When the F-doped (11-24)[1-100] symmetric tilt grain boundary in hcp Ru (substituting for Ru, 1.55 solute atoms per nm²) is calculated with r2SCAN meta-GGA, the minimum F–Ru separation is 2.09 Å, the Bader charge qB of the F impurity is -0.72 e and the GB expansion along the plane normal, referenced to the clean GB is -0.07 Å.